DFT results

Within HSE06 ΔSCF on r²SCAN+rVV10 geometries, an O atom (in ClMoO2; bonded to Mo; accepting an H bond from O; one of 2 alike) of the adsorbed product of the step O-H* + MoO2Cl2 → O-MoO2Cl* + HCl on OH/H-terminated Si0.5Ge0.5(100) (OH on Si and H on Ge of each dimer, alternating sides along the row) (coverage 0.82 per nm²) (remark: not checked against measurements; one random arrangement of the alloy; the product may have lower forms; less sure, as electrons probably drifted into a level that the hole pulls down) is found to have an O 1s core-electron binding energy shift (ΔCEBE) relative to O bound to Mo in an isolated MoO2Cl2 molecule of -2.78 eV.
Bi on Sn's site in rutile SnO2 in P42/mnm (charge -1, atom: O with 2 Sn at 2.00 to 2.01 Å and 1 Bi at 2.27 Å, 2.3 Å from the defect) was studied in PBEsol ΔSCF on r²SCAN geometries (remark: such values missed their lab check), where its O 1s core-level shift (CLS) referenced to the ideal bulk crystal equals -0.88 eV.
Within PBEsol ΔSCF on r²SCAN+rVV10 geometries, an O atom (in ClMoO2; bonded to Mo) of reacted MoO2Cl2 (split into ClMoO2 (on O and Y) and Cl (on Y)) on bare (111) surface of cubic bixbyite Y2O3 (coverage 0.52 per nm²) (remark: not checked against measurements; other products may be lower) is found to have an O 1s core-electron binding energy shift (ΔCEBE) relative to O bound to Mo in an isolated MoO2Cl2 molecule of -2.90 eV.
Within PBEsol ΔSCF on r²SCAN+rVV10 geometries, an O atom (in C4H10AlO4; bonded to C and Al; accepting an H bond from O) of the adsorbed product of the step O-AlMe(OiPr)* + O3 → O-AlMe(OCMe2-OOOH)* (earlier: AlMe2(OiPr) monomer binds at O-H and loses Me as CH4) on hydroxylated α-cristobalite SiO2(101) (single silanols, 4.9 OH/nm²) (coverage 0.61 per nm²) (remark: not checked against measurements; the product may have lower forms) is found to have a ΔBE(O 1s) vs. O bonded to C and Al in AlMe2(OiPr)(g) of 0.19 eV.
An added O atom (bonded to 2 Hf at 2.03 to 2.17 Å and 2 Ti at 2.07 to 2.51 Å; 2.0 Å into the monoclinic HfO2(010) from the electrode's outer plane) at interstitial O (2.0 Å into the monoclinic HfO2(010) from the electrode's outer plane) in a stack of TiN(001)/m-HfO2(010)/TiN(001) stack with 3.7 extra O atoms per nm² was studied in PBEsol ΔSCF on r²SCAN geometries (remark: atoms' shifts narrowly missed their lab check; one small model of the interface; includes a wider rearrangement of the stack; the shift's zero is unsure by a few tenths of an eV), where its O 1s BE shift (zero at the mean line of defect-free monoclinic HfO2(010), 3–5.5 Å from the metal) equals -0.63 eV, its O 1s ΔBE, initial-state part (ref. mean line 3–5.5 Å from the metal in defect-free m-HfO2(010)) equals -0.10 eV and its final-state contribution to the O 1s core-level shift relative to the average line 3 to 5.5 Å from the metal in defect-free monoclinic HfO2(010) equals -0.53 eV.
An O atom (bonded to 3 Al at 1.78 to 1.82 Å; 2.9 Å from the defect's centre; 1.5 Å into the amorphous Al2O3 from the interface) at an O vacancy with added N (charge 0; spin moment 1 μB; 0.6 Å into the amorphous InGaZnO4 from the interface) in a stack of amorphous Al2O3 on an amorphous InGaZnO4 substrate was studied in r²SCAN ΔSCF on HSE06 geometries (remark: atoms' shifts narrowly missed their lab check; one small model of the interface; the mean of any spin-split line; the band offset between the layers probably has the wrong sign), where its O 1s core-level shift with respect to the mean binding energy in the interior of a-InGaZnO4 without the defect equals 1.20 eV.
Within r²SCAN ΔSCF, an O atom (neighbours In at 2.09 Å (which has 4 O), In at 2.10 Å (5 O), In at 2.14 Å (5 O); 2.46 Å from the defect) at an O vacancy holding one H (charge +1; as H on metal; the missing O was bonded to 3 In; nearest metals In at 1.9 Å, In at 2.1 Å, In at 2.1 Å, Zn at 3.2 Å and Zn at 3.4 Å) in amorphous InGaZnO4 of low density (4.75 g/cm³) (remark: not checked against measurements; a learned potential made the glass; without the cell's charged background, about 0.2 eV higher per unit of positive charge) is found to have an O 1s core-level binding energy shift relative to the O average in the defect-free film of -0.29 eV.
Within r²SCAN ΔSCF on HSE06 geometries, an O atom (bonded to 1 Ga at 1.87 Å, 1 Hf at 1.97 Å and 1 Zn at 2.01 Å; bonded to the added Hf; 1.4 Å into the amorphous InGa3Zn2O8 from the interface) at Hf on Ga's site with added H (charge +2; 2.5 Å into the amorphous InGa3Zn2O8 from the interface) in a stack of amorphous Al2O3 on an amorphous InGa3Zn2O8 substrate (remark: atoms' shifts narrowly missed their lab check; one small model of the interface; includes a wider rearrangement of the stack) is found to have an O 1s binding energy shift with respect to the same atom without the defect of 0.25 eV.